Computed values

rev-vdW-DF2 gives CH3CH2I(ads) on I-precovered Mo(110) with an I areal density of 5.3 × 10^14 cm⁻² (supercell area of 1.12 nm²) a shortest adsorbate-to-substrate I–Mo bond distance of 2.79 Å, a maximum C-H bond length within the adsorbate of 1.10 Å, a C-C bond length of the adsorbed species of 1.51 Å and an intra-adsorbate C–I bond length of 2.24 Å.